DFT results

Q: What does PBEsol give for MoO9W2 (Cmmm) (under biaxial strain of +4.5% in the (001) plane)?
A: The volume is 16.3 Å³/atom.